First-principles data

Crystal  System  Method  Remark  Result
Ir(CH2CHCH2)(CO)2* dissociation into Ir(CO)2* and CH2CHCH2* on Ir(111)  -  optB88-vdW//rev-vdW-DF2  the same calculation in rev-vdW-DF2 missed its lab check  forward activation barrier from the adsorbed reactant 0.81 eV
elementary step RhF* → Rh* + F* on Rh(111) in the presence of 4.0 preadsorbed I* per nm²  1.01 nm² cell  r²SCAN+rVV10//rev-vdW-DF2  the same calculation in rev-vdW-DF2 missed its lab check on clean surfaces' barriers; the saddle has no imaginary mode on a rigid slab; the slab's lower magnetic state isn't used  forward activation barrier from the adsorbed reactant 0.41 eV; reverse activation energy relative to the separately adsorbed products 0.28 eV; change in apparent activation energy relative to the clean surface, both measured from the gas phase -0.17 eV
SiC* → C* + Si* on Ru(10-15)  -  RPBE//rev-vdW-DF2  -  forward activation barrier from the adsorbed reactant 0.16 eV
the reaction Mo(N(CH3)2)4* → Mo(CH3NCH2)(N(CH3)2)3* + H* on Mo(110)  -  rev-vdW-DF2  this method missed its lab check  forward activation barrier from the adsorbed reactant 0.39 eV; ETS − E(gas-phase reactant) -3.62 eV
H loss from adsorbed Mo(NH2)(CO) to give Mo(NH)(CO)* and H* on β-Mo2N(001) with Mo/N termination  -  RPBE//rev-vdW-DF2  -  forward activation barrier from the adsorbed reactant 1.60 eV
CH3N(CH3)CH2C(CH3)O loss from surface-bound Ni(CH3N(CH3)CH2C(CH3)O), with both fragments remaining adsorbed, on Ni/Si-terminated NiSi(111)  -  r²SCAN+rVV10//rev-vdW-DF2  the same calculation in rev-vdW-DF2 missed its lab check; the barrier may be too low, as DFT didn't follow the whole path  forward activation barrier from the adsorbed reactant 0.76 eV
splitting of Co(CH2CHCH)(CO)3* into Co(CO)3* and CH2CHCH* on the CoSi2(111) surface with silicon as the outermost layer  -  optB88-vdW//rev-vdW-DF2  the same calculation in rev-vdW-DF2 missed its lab check; further bonds break past the saddle  forward activation barrier from the adsorbed reactant 0.34 eV
elementary step *ZnCl → *Zn + *Cl on Cu(111)  -  rev-vdW-DF2  this method missed its lab check  forward activation barrier from the adsorbed reactant 0.24 eV
decomposition step of surface-bound cyclic CH2CH2CH2CHCH to cyclic CH2CH2CHCHCH plus adsorbed H on Al/Co-terminated CoAl(110)  -  optB88-vdW//rev-vdW-DF2  the same calculation in rev-vdW-DF2 missed its lab check  forward activation barrier from the adsorbed reactant 0.54 eV; ETS − E(gas-phase reactant) -0.72 eV
the reaction SiFN(CH3)2* → N(CH3)2* + SiF* on Co/Si-terminated CoSi(100)  -  optB88-vdW//rev-vdW-DF2  the same calculation in rev-vdW-DF2 missed its lab check  forward activation barrier from the adsorbed reactant 1.00 eV
the reaction WO(CH3)F3* → WOF3* + CH3* on W(110)  -  rev-vdW-DF2  this method missed its lab check  forward activation barrier from the adsorbed reactant 0.55 eV
reaction OH* → H* + O* on Al-terminated RuAl(100) precovered with 20.5 O per nm²  1.07 nm² cell  r²SCAN+rVV10//rev-vdW-DF2  the same calculation in rev-vdW-DF2 missed its lab check on clean surfaces' barriers; the surface itself rearranges; the layer rearranges into a higher form than its reference, and a lower one may exist; an adsorbed state may be short-lived; the layer has a lower arrangement that the search missed; the barrier may be too high, as the path starts above the reactants' lowest state; the saddle has no imaginary mode on a rigid slab; may include a further rebuilding of the surface  forward activation barrier from the adsorbed reactant 2.90 eV